Simulation summary

Crystal, Symmetry, Functional, Result
monoclinic Ca2Ni2In, "C2/c, #15", r2SCAN, 3d orbital population per Ni atom (occupied states) 9.0; mean energy of the filled nickel 3d states measured from the Fermi level -1.53 eV; 5s orbital population per In atom (occupied states) 1.5; mean energy of the filled indium 5s states measured from the Fermi level -5.82 eV; 5p orbital population per In atom (occupied states) 3.0; mean energy of the filled indium 5p states measured from the Fermi level -2.24 eV
tetragonal VPt6Sn, "P4/mmm, #123", r2SCAN, plasma energy 2.87 eV; root mean square (RMS) electron velocity on the Fermi surface 3.13 ×10⁵ m/s; ρλ 20.9 ×10⁻¹⁶ Ω m²; minimum plasma energy ħω_p 1.93 eV; maximum plasma frequency 3.23 eV; product of resistivity and electron mean free path along the most favourable axis 17.1 ×10⁻¹⁶ Ω m²
InAsSe3S, P1, r2SCAN+rVV10, volume per atom 27.8 A^3/atom
tetragonal CsRbIn2Pb2, "P4mm, #99", r2SCAN, E_form -0.31 eV per atom
orthorhombic Rh2Cu3Zn3, "Pmmm, #47", r2SCAN, rhodium 4d density of states at the Fermi energy per eV per rhodium atom 0.49; copper 3d density of states at the Fermi energy per eV per copper atom 0.068; zinc 3d density of states at the Fermi energy per eV per zinc atom 0.007
monoclinic Ba3Rh2Zn4, "C2/m, #12", r2SCAN, L* (CIELAB colour) 79; CIELAB a* 0.00; yellowness (b*) 0.00; C* (CIELAB color) 0.00
SrMgAl2Ge2, P-3m1, r2SCAN, ε2 at 3 eV excluding the intraband (Drude) term 15; ε2 at 5 eV excluding the intraband (Drude) term 7.4
triclinic KNpH2Cl8, "P-1, #2", r2SCAN+rVV10, magnetic moment per atom 0.00 Bohr magnetons per atom
monoclinic CsKHfS3, "C2/c, #15", r2SCAN+rVV10, electron density-of-states effective mass 2.8 m_e; CB effective density of states at 300 K 1.2e+20 cm^-3; energy separation to the next conduction band 0.44 eV; hole effective mass mp* 1.6 m_e; hole DOS effective mass 3.3 m_e; effective density of states at the valence band edge at 300 K 1.5e+20 cm^-3
orthorhombic SrIn2S4, "Cmcm, #63", r2SCAN shifted to the HSE06 gap, calculated offset of the absorption onset above the band gap 0.25 eV; photon energy at which the direct absorption coefficient reaches 10 μm⁻¹ 2.79 eV; absorption coefficient at 589 nm from direct transitions 2.2 per μm; ideal PCE at 0.5 μm absorber thickness (direct transitions only) 20.3 %
monoclinic RhIr2Te6, "C2/m, #12", r2SCAN, ⟨q_Bader⟩(Rh) -0.19 e; ⟨q_Bader⟩(Ir) -0.40 e; ⟨q_Bader⟩(Te) 0.17 e
monoclinic C3H12BiCl3N6S3, "Cc, #9", r2SCAN+rVV10, average volume of bismuth atoms by Bader partitioning 21.5 Å^3; average volume of carbon atoms by Bader partitioning 6.1 Å^3; average volume of nitrogen atoms by Bader partitioning 16.1 Å^3; average volume of hydrogen atoms by Bader partitioning 3.2 Å^3; average volume of sulfur atoms by Bader partitioning 29.6 Å^3; average volume of chlorine atoms by Bader partitioning 33.2 Å^3
monoclinic RbFeSe2, "C2/c, #15", r2SCAN+rVV10, electron effective mass me* at 2° from c 2.2 m_e; me* at 2° from the (100) plane normal 9.3 m_e; electron effective mass along [010] 12 m_e
Li4CrNbTe2O12, P1, r2SCAN, electron density-of-states effective mass 0.84 m_e; CB effective density of states at 300 K 1.9e+19 cm^-3; separation between the lowest conduction band and the next one of the same spin 0.43 eV; energy of the opposite-spin conduction band minimum above the CBM 0.02 eV; hole effective mass mp* 4.5 m_e; hole DOS effective mass 2.8 m_e
C12H12NaO12Y, C2221, r2SCAN+rVV10, volume per atom 10.0 A^3/atom
monoclinic FeAsO4, -, r2SCAN+U shifted to the HSE06 gap, long-wavelength refractive index 1.90; high-frequency relative permittivity 3.60; n at 589 nm 1.95; birefringence in the long-wavelength limit 0.025; birefringence at 589 nm 0.030; Abbe's number 22